Within RPBE, PtRu11 (Pmm2) is found to have an electronic density of states near the Fermi level (within about 0.4 eV) of 0.933 states/eV per atom.
Within vdW-DF-cx, Nb2IrCo (P4/mmm) is found to have an electronic density of states near the Fermi level (within about 0.4 eV) of 1.016 states/eV per atom.
Within DFT (PBE), MoTi3Si8 (P2/m) is found to have an electronic density of states near the Fermi level (within about 0.4 eV) of 0.560 states/eV per atom.
Within DFT (r2SCAN), Fe4TeSeO12 (Cmmm) is found to have an electronic density of states near the Fermi level (within about 0.4 eV) of 0.370 states/eV per atom, a spin polarization ratio near the Fermi energy of 10.51 % and a largest single-site spin moment (m_max) of 2.617 μB.
Within RPBE, Al2InCo6Fe3 (Immm) is found to have an electronic density of states near the Fermi level (within about 0.4 eV) of 0.415 states/eV per atom, a spin polarization ratio near the Fermi energy of 0.94 % and a largest single-site spin moment (m_max) of 2.826 μB.
Within DFT (PBE), CuCo2S4 (Fd-3m) is found to have an electronic density of states near the Fermi level (within about 0.4 eV) of 0.488 states/eV per atom.
Within DFT (PBE), Al4Cu3Ni5 (P3m1) is found to have an electronic density of states near the Fermi level (within about 0.4 eV) of 0.490 states/eV per atom.
Mo2Nb2Hf2C5 (Cm) was studied in DFT (r2SCAN), where its electronic density of states near the Fermi level (within about 0.4 eV) equals 0.335 states/eV per atom.
Within DFT (PBE), Co7Ti4Ge6 (Im-3m) (1.5 GPa) is found to have an electronic density of states near the Fermi level (within about 0.4 eV) of 0.660 states/eV per atom.
Within DFT (PBEsol), FeV4S8 (F-43m) is found to have an electronic density of states near the Fermi level (within about 0.4 eV) of 0.907 states/eV per atom, a spin polarization ratio near the Fermi energy of -28.09 % and a largest single-site spin moment (m_max) of 3.066 μB.
Within DFT-LDA, NbVO4 (Cm) is found to have an electronic density of states near the Fermi level (within about 0.4 eV) of 0.343 states/eV per atom, a spin polarization ratio near the Fermi energy of 48.30 % and a largest single-site spin moment (m_max) of 1.551 μB.
TaSi3C4 (P3m1) (-1.5% uniaxial strain parallel to [11-20]) was studied in DFT (r2SCAN), where its electronic density of states near the Fermi level (within about 0.4 eV) equals 0.135 states/eV per atom, its E_strain equals 3.294 meV per atom and its uniaxial stress (tension positive) equals -6.334 GPa.
Within DFT (PBEsol), W2GeSi3 (P2/m) (+2.25% shear strain between [001] and [010]) is found to have an electronic density of states near the Fermi level (within about 0.4 eV) of 0.165 states/eV per atom, an E_strain of 3.485 meV per atom and a shear stress τ of 3.605 GPa.
ordered Hf0.125Zr0.875N (I4/mmm) (-1% uniaxial strain parallel to [100]) was studied in DFT (PBE), where its electronic density of states near the Fermi level (within about 0.4 eV) equals 0.319 states/eV per atom, its E_strain equals 2.154 meV per atom and its uniaxial stress (tension positive) equals -5.576 GPa.
Within DFT (r2SCAN), Pt2RuTiSi8 (P2/m) (4 GPa) is found to have an electronic density of states near the Fermi level (within about 0.4 eV) of 0.329 states/eV per atom.
Within DFT (PBEsol), AuCu2Bi3 (P-3m1) is found to have an electronic density of states near the Fermi level (within about 0.4 eV) of 0.432 states/eV per atom.
Mo6WC7 (P-6m2) (under biaxial strain of -1.6% in the (11-20) plane) was studied in DFT (PBEsol), where its electronic density of states near the Fermi level (within about 0.4 eV) equals 0.212 states/eV per atom, its E_strain equals 13.93 meV per atom and its average in-plane normal stress (+ tensile, − compressive) equals -13.93 GPa.
MoSn3Se8 (P-6m2) was studied in LAK, where its electronic density of states near the Fermi level (within about 0.4 eV) equals 0.354 states/eV per atom.
Within r2SCAN+rVV10, ordered Si0.5Ge2.5Sb4 (Pm) is found to have an electronic density of states near the Fermi level (within about 0.4 eV) of 0.269 states/eV per atom.
Within AM05, ordered W0.5Mo0.5S3 (Cmmm) is found to have an electronic density of states near the Fermi level (within about 0.4 eV) of 0.591 states/eV per atom.
CaHfPd7Hg3 (Pm) was studied in DFT (PBE), where its electronic density of states near the Fermi level (within about 0.4 eV) equals 0.382 states/eV per atom.
WSe3 (P6/mmm) was studied in DFT (PBEsol), where its electronic density of states near the Fermi level (within about 0.4 eV) equals 0.712 states/eV per atom.
Within DFT (PBEsol), Ru2Sc (P63/mmc) (under biaxial strain of +2.25% in the (10-10) plane) is found to have an electronic density of states near the Fermi level (within about 0.4 eV) of 0.997 states/eV per atom, an E_strain of 11.08 meV per atom and an average in-plane normal stress (+ tensile, − compressive) of 5.171 GPa.
IrRuW2O8 (Cmm2) was studied in PW91 (remark: doubtful), where its electronic density of states near the Fermi level (within about 0.4 eV) equals 0.355 states/eV per atom.
Within DFT (PBEsol), AlAgMn2 (P4/mmm) (nonmagnetic calculation) is found to have an electronic density of states near the Fermi level (within about 0.4 eV) of 1.736 states/eV per atom and an E − EFM (FM-initialized reference) of 493.5 meV per Mn atom.
Within DFT (PBE), Al9Co2Eu (P6/mmm) (+3% uniaxial strain parallel to [1-100]) is found to have an electronic density of states near the Fermi level (within about 0.4 eV) of 0.521 states/eV per atom, a spin polarization ratio near the Fermi energy of 54.73 %, a largest single-site spin moment (m_max) of 6.599 μB, an E_strain of 5.818 meV per atom and a uniaxial stress (tension positive) of 3.697 GPa.
Within DFT (PBE), MoGeSi (P4mm) is found to have an electronic density of states near the Fermi level (within about 0.4 eV) of 0.168 states/eV per atom.
α-MnTe (P63/mmc) (spins ferromagnetic) was studied in DFT (PBE), where its electronic density of states near the Fermi level (within about 0.4 eV) equals 0.760 states/eV per atom, its spin polarization ratio near the Fermi energy equals -14.91 % and its largest single-site spin moment (m_max) equals 3.803 μB. Experiment gives MnTe (NiAs type, P63/mmc) an ordered moment of 5 μB (for Mn).
Within DFT-LDA, NiRuHf2 (Immm) is found to have an electronic density of states near the Fermi level (within about 0.4 eV) of 0.772 states/eV per atom.
Within AM05, V2WNbGe8 (Pmmm) is found to have an electronic density of states near the Fermi level (within about 0.4 eV) of 0.370 states/eV per atom.
WHfO4 (Pmn21) (under biaxial strain of +2.4% in the (001) plane) was studied in DFT (r2SCAN), where its electronic density of states near the Fermi level (within about 0.4 eV) equals 0.415 states/eV per atom.
Within DFT (PBE), ordered Hf0.25Ti0.75Si2 (C222) (under biaxial strain of -1.2% in the (001) plane) is found to have an electronic density of states near the Fermi level (within about 0.4 eV) of 0.345 states/eV per atom, an E_strain of 5.920 meV per atom and an average in-plane normal stress (+ tensile, − compressive) of -5.331 GPa.